When Ti_{Si}^{×} (10-fold site) in ordered Hf0.5Ti0.5Si2 (space group No. 22) (36-atom cell, μ_i = μ_i(pure element)) is calculated with PET-OMAD-S (machine-learned potential), the formation energy is 0.66 eV.
We ran DFT (LDA) on a neutral S-on-Se antisite (site 4 of 4) in WMoS2Se2 (space group P1) (24-atom cell, from the pure elements) (remark: doubtful: it includes the strain energy of another functional's geometry) and found that its formation energy is -0.51 eV.
We ran MACE-MPA-0 (machine-learned potential) on a neutral O vacancy (next to 1 Ti) in Pb2ZrTiO6 (space group P4mm) (30-atom cell, from the pure elements) and found that its formation energy is 4.62 eV.
When Vac_{Co}^{×} in cobalt nickel silicide (CoNiSi4) (space group No. 123) (24-atom cell, μ_i = μ_i(pure element)) is calculated with DFT-r2SCAN, the formation energy is 3.21 eV.
We ran DFT-PBEsol on Vac_{S}^{×} (site 1 of 3) in ordered ZnS0.5Se0.5 (space group No. 8) (36-atom cell, μ_i = μ_i(pure element)) and found that its formation energy is 3.63 eV.
When a neutral O vacancy (site 3 of 3) in Cd5ZnO6 (space group P-3m1) (36-atom cell, from the pure elements) is calculated with DFT-r2SCAN, the formation energy is 3.58 eV.
We ran AM05 on Ge_{Pb}^{×} in PbSi2Ge3 (space group No. 156) (24-atom cell, μ_i = μ_i(pure element)) (remark: doubtful: it includes the strain energy of another functional's geometry) and found that its formation energy is -0.59 eV.
We ran SCAN on Vac_{Te}^{×} in sphalerite zinc telluride (Te-rich case, periodic cell with 32 atoms) (remark: doubtful: it includes the strain energy of another functional's geometry) and found that its formation energy is 3.34 eV.
When Vac_{Pt}^{×} (next to 4 Ge and 4 Ti) in Pt2Ti2SiGe (space group No. 115) (24-atom cell, μ_i = μ_i(pure element)) is calculated with DFT (LDA), the formation energy is 3.15 eV.
We ran PBE+D3(BJ) on Vac_{Nb}^{×} in NbTaSSe3 (space group No. 156) (24-atom cell, μ_i = μ_i(pure element)) and found that its formation energy is 4.98 eV.
We ran DFT-PBE on Pt_{i}^{×} in platinum nickel silicide (PtNiSi2) (space group No. 26) (32-atom cell, μ_i = μ_i(pure element)) (remark: doubtful: it includes the strain energy of another functional's geometry) and found that its formation energy is 1.21 eV.
We ran vdW-DF-C09 on Ge_{Se}^{×} in SnGe2SeTe2 (space group No. 156) (24-atom cell, μ_i = μ_i(pure element)) (remark: doubtful: it includes the strain energy of another functional's geometry) and found that its formation energy is 1.60 eV.
We ran PBE+D4 on Vac_{O}^{×} (3-fold site) in aluminum indium gallium oxide (Al2InGaO6) (space group No. 146) (40-atom cell, μ_i = μ_i(pure element)) (remark: doubtful: it includes the strain energy of another functional's geometry) and found that its formation energy is 5.66 eV.
We ran DFT-PBE on Vac_{In}^{×} (site 1 of 2) in bixbyite indium oxide (space group No. 206) (O-rich case, periodic cell with 40 atoms) (remark: doubtful) and found that its formation energy is 4.58 eV.
We ran DFT-PBE on Vac_{P}^{×} in TiPN3 (space group No. 38) (30-atom cell, μ_i = μ_i(pure element)) (remark: doubtful: it includes the strain energy of another functional's geometry) and found that its formation energy is 4.31 eV.
We ran PBEsol+D3(BJ) on Vac_{Se}^{×} (site 5 of 5) in Bi6TeSe5 (space group No. 156) (36-atom cell, μ_i = μ_i(pure element)) (remark: doubtful: it includes the strain energy of another functional's geometry) and found that its formation energy is 2.04 eV.